First-principles data

La2PdHgSb2O2 (space group P-4m2) | DFT (r2SCAN) | calculated density 8.048 g cm⁻³ | nearest-neighbor distance averaged over all atoms 2.607 Å | cell parameter a 4.178 Å | c-axis length 10.17 Å | average nearest-neighbor distance at the 8-coordinate Hg site 2.886 Å
SiTe (space group Imma), on the lattice of SiSe | r2SCAN+D3(BJ) | density of states within about 0.2 eV of the Fermi energy 0.184 states/eV per atom | mean magnitude of the group velocity on the Fermi surface 4.311 10⁵ m/s
FeCo6Ge (space group P-6m2) | DFT (r2SCAN) | density of states within about 0.2 eV of the Fermi energy 0.975 states/eV per atom | spin polarisation in the vicinity of the Fermi level -67.50 % | stiffness matrix element C11 166.0 GPa | stiffness matrix element C12 299.7 GPa | stiffness matrix element C13 129.9 GPa | stiffness matrix element C33 280.8 GPa
Ba3Mg2Cu2As4 (space group P-3m1), using the Ba3Mg2Cu2Sb4 cell parameters | hybrid DFT (HSE06) | calculated E_gap 0.6 eV